zinc-blende AlAs (F-43m), Li substituting for Al, 1 in 16 / MACE-MPA-0 (machine-learned potential) / substitution energy E$_{sub}$: 1.2 eV
Fe3CoP4 (Pm), Mn substituting for Co, 1 in 4 / r2SCAN (remark: doubtful) / substitution energy E$_{sub}$: 0.2 eV
CsKSiH$_{6}$ (F-43m), Si-site In (InSi), on 1 of 8 sublattice sites / MACE-MPA-0 (machine-learned potential) / substitution energy E$_{sub}$: 1.9 eV
MnB (I41/amd), Ni substituting for Mn, 1 in 16 / PBEsol / substitution energy E$_{sub}$: 0.7 eV